a constant relaxation time in r2SCAN with spin-orbit coupling predicts that ordered Sn0.5Ge0.5I2 [No. 4] (temperature: 300, doping: 20) has a S (n-type, 10²⁰ cm⁻³, 300 K, constant τ) of -208 uV/K and a Seebeck coefficient at 300 K and a hole concentration of 10²⁰ cm⁻³ in the constant relaxation time approximation of 160 uV/K. r2SCAN+rVV10 gives SrNb2WSe6 [P-62m] a decomposition energy ΔE_d (compound minus competing phases) of 13 meV/atom. r2SCAN+rVV10 gives ThBiPo [No. 62] a volume of 32.8 Å^3/atom. r²SCAN predicts that InAlW2O8 [No. 164] has a maximum phonon frequency ω_max at the Gamma point (no NAC) of 1043 cm^-1, a frequency of the most intense Raman mode in the 120–400 cm⁻¹ range of 378 cm^-1, a Raman scattering efficiency of the strongest peak in the 120–400 cm⁻¹ range of 174.6 10⁻⁹ per cm and steradian, a total Raman scattering efficiency in the 120–400 cm⁻¹ range (excluding LO modes) of 358.3 10⁻⁹ per cm and steradian and a peak area of the strongest Raman mode in the 120–400 cm⁻¹ region normalized to the area of the entire spectrum of 29 %. r²SCAN gives KAuF6 [No. 148] (temperature: 300) a κ_L along the highest-κ direction at 300 K (r2SCAN, BTE) of 0.67 W/(m·K), a κ_L (avg., isotopically pure, 300 K, r2SCAN-BTE) of 0.62 W/(m·K), a r2SCAN BTE 4ph share of heat-carrying phonon scattering at T = 300 K of 29 % and a Λ_50 at 300 K (phonon BTE, r2SCAN) of 3.5 nm. r²SCAN gives TiReSi [No. 189] a net magnetization of 0.00 μB per atom. r²SCAN predicts that cubic perovskite SrIrO3 [No. 221] has a largest atomic magnetic moment of 0.39 μB, a spontaneous magnetization of 0.00 T, an unsigned degree of spin polarisation at E_F of 0.0 % and an energy of the lowest non-ferromagnetic order relative to the ferromagnetic state of -8 meV per magnetic atom. r²SCAN predicts that the (10-11) surface of SrLa4Ti4O15 [No. 158] has a specific surface energy of 1.25 J m⁻². r²SCAN gives BiPtS [No. 74] a formation enthalpy of -0.39 eV per atom. r2SCAN+rVV10 gives NaH2F2(BF4) [No. 5] a volume of 11.9 Å^3/atom. GGA-PBEsol gives CeRh6Si4 [No. 187] an Allen–Dynes logarithmic average frequency of 21.7 meV and a λ_ep⟨(ħω)²⟩ of 101 meV². HSE06+D3 gives BiAlTe [No. 166] a calculated minimum direct energy gap of 0.55 eV and a ρ of 6.38 g/cm³. HSE06 gives NaCl-type LaAs a ρ of 6.01 g/cm³ and a decomposition energy ΔE_d (compound minus competing phases) of -251 meV/atom. r2SCAN+rVV10 gives Ba3Ag2Te6 [No. 44] a net magnetization of 0.00 μB per atom. GGA-PBEsol gives MgZr2CF4 [No. 164] a net magnetization of 0.00 μB per atom. HSE06 predicts that Sn3Te2I2 [No. 166] has a calculated minimum direct energy gap of 0.86 eV. r2SCAN+rVV10 predicts that LaOs2GeSi [No. 107] has a ρ of 11.32 g/cm³, a decomposition energy ΔE_d (compound minus competing phases) of 27 meV/atom, a cohesive energy (E_coh) of 6.67 eV per atom and a N(E_F) of 0.46 per eV per atom. r2SCAN+rVV10 predicts that SnNbS2 [No. 194] has a principal plasma energy ratio ħω_p,mid/ħω_p,max of 1. r²SCAN predicts that monoclinic NaSbS2 [C2/c] has a DOS effective mass of electrons m_de of 1.20 m_e, a m*_e along the lightest axis of 0.18 m_e, an effective electron mass m_n* in the direction of largest mass of 4.13 m_e, a splitting between the lowest and next conduction bands at the conduction band minimum of 0.11 eV, a m*_DOS,h of 0.35 m_e and a minimum eigenvalue of the hole effective-mass tensor of 0.21 m_e. r²SCAN gives KNaNb2O6 [No. 146] a ρ of 4.50 g/cm³, a decomposition energy ΔE_d (compound minus competing phases) of 14 meV/atom and a cohesive energy (E_coh) of 5.93 eV per atom. As measured, K0.5Na0.5NbO3 (alloy, Amm2) has a density of 4.46 g/cm³ (hot-pressed, dense ceramic). r²SCAN gives Cd2SnSe4 [No. 82] a clamped-ion permittivity ε_∞ computed with the r2SCAN functional of 7.05. HSE06 gives La2Si6O15 [R-3c] a calculated band gap of 6.83 eV. r²SCAN gives LiCu3O2 [Ibam] a formation enthalpy of -0.91 eV per atom. r²SCAN predicts that monoclinic LiVO3 [No. 15] has a formation enthalpy of -2.53 eV per atom. GGA-PBEsol gives Pt4ZnGaSi [No. 123] a formation enthalpy of -0.62 eV per atom. r²SCAN predicts that B2 LiPd has a 300 K resistivity of 8-nm-wide square nanowires calculated with the r²SCAN functional of 12.5 micro-ohm cm. r2SCAN with independent particles and HSE06's gap, where absorption reaches 1 per μm gives LiAlF4 [No. 66] (gap: HSE06, wavelength: 589, thickness: 500) a photon energy at which the absorption coefficient reaches 1 μm⁻¹ of 10.46 eV. rev-vdW-DF2 predicts that AgSbS2 [No. 5] has a formation enthalpy of -0.21 eV per atom. When AgSbS2 (phase not stated) is measured, the formation enthalpy is -103 kJ/mol (298 K, EMF). r²SCAN gives NaB2PO6 [P43] (remark: without LO-TO splitting) a highest phonon wavenumber at q = 0 (without LO–TO splitting) of 1356 cm^-1. r²SCAN gives ordered Sr0.5Ca0.5Si2 [No. 164] a formation enthalpy of -0.41 eV per atom. r²SCAN predicts that Mg2Pt2Sn [No. 164] has an α_sol (flat surface) of 37 %, a quasi-static Q_LSPR (−ε_1/ε_2) at 633 nm of 0.36, a reflectance at 633 nm of 60 %, a visible light transmittance of a film 10 nm thick of 41 %, a polarization-dependent reflectance difference (633 nm) of 27 points and a principal plasma energy ratio ħω_p,mid/ħω_p,max of 1. PBE0 predicts that NaOH [No. 160] has a calculated band gap of 5.62 eV.